Simulation summary

| crystal | symmetry | case | theory | remark | volume [Å³ per atom] |
|---|---|---|---|---|---|
| Ag4In3 | I4mm | - | MACE-MPA-0 (machine-learned potential) | doubtful: it relaxed to a cell whose proportions differ from the given one's by over 8% | 21 |
| CCr2Ga MAX phase | - | -3% biaxial strain in the (0001) plane | PET-MAD-S 1.6 (machine-learned potential) | - | 10 |
| CNb6 | P-31m | - | MACE-MPA-0 (machine-learned potential) | - | 17 |
| La2NiPdPt8 | P63/mmc | - | PBEsol | - | 18 |
| MgO4SiZn | Cm | - | r2SCAN | - | 10 |
| Br5Cu3K2 | C2/m | - | PBEsol | - | 25 |
| F6FeRb | R-3 | - | PBEsol | - | 15 |
| AuNi2Pd6Sn3 | C2/m | - | SG4 | - | 15 |
| SrCoGaO6 | P312 | - | PET-OMat-S (machine-learned potential) | - | 13 |
| La2Pt3ZnSn4 | P-4m2 | +1.5% biaxial strain in the (001) plane | SevenNet-l3i5 (machine-learned potential) | - | 23 |
| Ta2Ru | P-3m1 | - | PBEsol | - | 16 |
| Mg2SSe5Zn4 | Cm | - | HSE06 | - | 24 |